| Formula | Symmetry | Method | Result |
|---|---|---|---|
| cubic Ca12AgZn6 | Im-3 | r2SCAN | main component V_zz of the EFG tensor at Ca 1.38 ×10²¹ V/m²; Ca-site field-gradient asymmetry parameter 0.77; abs(C_Q) for Ca 1.36 MHz; position of the highest-frequency peak in the calcium NQR spectrum 0.274 MHz; main component V_zz of the EFG tensor at Zn 3.15 ×10²¹ V/m² |
| hexagonal CeCuSn | P6_3/mmc | r2SCAN | imaginary part of the dielectric constant due to interband transitions at 3 eV 9.6; imaginary part of the dielectric constant due to interband transitions at 5 eV 10 |